Calculated properties

orthorhombic BaGa₂Al₄(100) surface (Cmmm), 9.0 Å film / DFT-HSE06 / work function φ: 3.5 eV